DFT results

Crystal & Space group & System & Functional & Remark & Computed VBM–CBM gap [eV] \\
\hline
Co-Pd-Cu-Sn compound CoPd$_2$Cu$_3$Sn$_2$ & No. 47 & - & hybrid DFT (HSE06) & - & 0.00 \\
magnesium scandium selenide (MgSc$_5$Se$_6$) & No. 12 & (010) surface, t$_{film}$ = 11.5 Å & hybrid DFT (HSE06) & - & 0.00 \\
HgZn4STe4 & R3m & (11-20) surface, 4.3 Å film & r²SCAN+rVV10 & - & 2.45 \\
GaTeSiAs & No. 156 & two-dimensional structure, 2L & rev-vdW-DF2 & doubtful & 0.69 \\